Simulation summary

We ran r²SCAN+rVV10 with HSE06 band edges on the orthorhombic ThSe2(001)/tetragonal KInTe2(100) interface and found that its valence band step from the substrate to the film is 0.27 eV and its conduction band step from the substrate to the film is -0.29 eV.